DFT results

When a neutral vacant hafnium site (Va_Hf) in Hf3S5Te [P31m] (supercell size: 54 atoms) is calculated with GGA-PBEsol (remark: doubtful: the cell, or its vacuum, may be too small for this result), the net spin moment of the cell is 0.000 μB and the largest spin moment on one atom is 0.000 μB.
When manganese replacing calcium (Mn_Ca) in Ca2SnO4 [Pbam] (substitution level 1/8) is calculated with r2SCAN+rVV10, the net spin moment of the cell is 5 μB and the largest spin moment on one atom is 4.431 μB.